formula; functional; result
O_ads on Rh(111) covered with one monolayer of V (strain = +1.5%); PET-MAD (a learned potential); "E_ads(O) at 1/4 ML -6.58 eV; O adsorption energy (θ = 1/4 → 1/2 ML) -6.17 eV; differential adsorption energy of oxygen on going from 1/2 to 1 monolayer -5.28 eV; perpendicular O vibrational frequency at 1/4 ML 521 cm⁻¹"
oxygen adsorbed on Zr(0001) after dosing 1 L O2 at 300 K; BEEF-vdW (VASP); "adsorption energy of the last-adsorbed oxygen atoms -5.75 eV; integral adsorption energy per O atom -5.74 eV"
a-Ti0.50Si0.50/Si (contact sample 17, dopant: In_Si, plane 2, site 1, NN: 4 Si); PET-MAD (a learned potential, unrelaxed); segregation energy ΔE_seg vs. bulk -0.111 eV
a-Ti0.50Si0.50/Si (contact sample 5, dopant: B_Si, plane 5, site 1, NN: 4 Si); r2SCAN; "dopant-induced volume change -11.2 Å^3; energy change remaining after removal of the dopant 0.00038 eV; size of the volume change retained after the dopant is taken out 0.21 Å^3"
molecular H2(HO)Si-OH; ωB97M-V (PySCF, basis: jun-cc-pV(Q+d)Z); "silicon–oxygen bond energy 5.646 eV; reaction energy ΔE with a single F atom -1.198 eV"
W Σ5(310) grain boundary with B at interstitial site 1; r²SCAN (our DFT code, on a learned potential's structure, mesh ang: 32); "per-defect segregation energy -4.51 eV; grain boundary energy (GBE) -2.12 J/m^2"
O_ads on Ir(111) covered with one monolayer of Ti (strain = +4%); HSE06 (our DFT code); "E_ads(O) at 1/4 ML -7.06 eV; change in surface work function upon adsorption of 1/4 ML 0.50 eV"
oxygen on Ir(111); RPA (GPAW); "E_ads(O) at 1/4 ML -1.63 eV; O adsorption energy (θ = 1/4 → 1/2 ML) -1.38 eV; differential adsorption energy of oxygen on going from 1/2 to 1 monolayer -0.41 eV"
oxygen on V(110) at -4.9% strain; PET-MAD (a learned potential, free layers: 1, layers: 3); "E_ads(O) at 1/4 ML -6.42 eV; O adsorption energy (θ = 1/4 → 1/2 ML) -5.28 eV; differential adsorption energy of oxygen on going from 1/2 to 1 monolayer -4.02 eV; perpendicular O vibrational frequency at 1/4 ML 554 cm⁻¹"
oxygen adlayer on a Pt(111) slab strained by -4.5%; PET-MAD (a learned potential); "E_ads(O) at 1/4 ML -1.73 eV; O adsorption energy (θ = 1/4 → 1/2 ML) -0.681 eV; differential adsorption energy of oxygen on going from 1/2 to 1 monolayer 0.759 eV; perpendicular O vibrational frequency at 1/4 ML 509 cm⁻¹"
oxygen adlayer on a Ru(0001) slab strained by +3%; PET-MAD (a learned potential); "E_ads(O) at 1/4 ML -3.90 eV; O adsorption energy (θ = 1/4 → 1/2 ML) -3.49 eV; differential adsorption energy of oxygen on going from 1/2 to 1 monolayer -2.63 eV; perpendicular O vibrational frequency at 1/4 ML 493 cm⁻¹"
Si-site P at the junction of amorphous Ti0.50Si0.50 with Si (sample no. 7, layer 2, site no. 2, local environment: 1 Ti, 4 Si); HSE06+SOC; "segregation energy ΔE_seg vs. bulk -0.814 eV; change in electron Schottky barrier height -0.160 eV"
oxygen adsorbed on W(110) after dosing 300 L O2 at 600 K; PET-MAD (a learned potential); "adsorption energy of the last-adsorbed oxygen atoms -4.42 eV; integral adsorption energy per O atom -4.77 eV"
Ir Σ11(113) with H_i at GB site 1; PET-MAD (a learned potential); "per-defect segregation energy -0.33 eV; grain boundary energy (GBE) 0.0249 J/m^2; GB expansion eGB 0.250 angstrom"
Mo Σ3(110) twist GB containing a monovacancy on the large-volume site; PET-MAD (a learned potential); "per-defect segregation energy -0.265 eV; grain boundary energy (GBE) 2.46 J/m^2; GB expansion eGB 0.533 angstrom"
the insertion of CHF into H3Si-GeH3; ωB97M-V (Psi4, def2-TZVPD); "ΔE‡_ins 1.96 kJ mol⁻¹; energy of reaction -318.35 kJ mol⁻¹; singlet-triplet energy gap ΔEST of the attacker 68.05 kJ mol⁻¹"
σ-bond insertion of SiF2 into H3Si–I; OrbMol (a learned potential, on PBE0 structures); "BE of the complex 14.30 kJ mol⁻¹; ΔE‡_ins 59.23 kJ mol⁻¹; energy of reaction -114.96 kJ mol⁻¹"
O_ads on V(110) covered with one monolayer of Ti (strain = +4%); the mean of r²SCAN and BEEF-vdW; "E_ads(O) at 1/4 ML -5.73 eV; change in surface work function upon adsorption of 1/4 ML -0.24 eV; energy to exchange the top two layers with adsorbed oxygen 0.53 eV per atom"
Al(SH) insertion into H3Si-OH; OrbMol (a learned potential, on PBE0 structures); "BE of the complex 38.44 kJ mol⁻¹; ΔE‡_ins 39.08 kJ mol⁻¹; energy of reaction -134.86 kJ mol⁻¹"
C migration along the NH–Ge–NH path (each NH replacing O, Ge replacing Si⁴⁺) at the Si(001)/SiO2 interface under -4.5% strain (model A, around site 4, Si–O–Si angles of 126° and 162°); PET-MAD (a learned potential); "energy after the jump minus energy before 1.61 eV; migration energy 3.08 eV"
COF2 leaving F3Si-OCF3; OrbMol (a learned potential, on PBE0 structures); "reaction barrier height ΔE‡ 1.380 eV; energy of reaction (ΔrE) -0.124 eV"
Sb for Si in plane 3 (site 1, with 2 Ge and 2 Si as neighbours) at a contact of amorphous Ti0.50(Si,Ge)0.50 on Si0.5Ge0.5, sample 1; r²SCAN (VASP, relaxed, spin orbit: False); "segregation energy ΔE_seg vs. bulk -0.417 eV; change in electron Schottky barrier height -0.542 eV; dopant-induced volume change 8.39 Å^3"
AlF insertion into H3Sn-PH2; CCSD(T) (PySCF, jul-cc-pV(D+d)Z); "BE of the complex 9.89 kJ mol⁻¹; ΔE‡_ins 90.90 kJ mol⁻¹; energy of reaction -81.30 kJ mol⁻¹"
oxygen adsorbed on a single atomic layer of palladium on gold (111) after a dose of 30 langmuir of O2 at 400 kelvin; kinetic Monte Carlo on BEEF-vdW (VASP); atomic oxygen coverage Θ 0.046 ML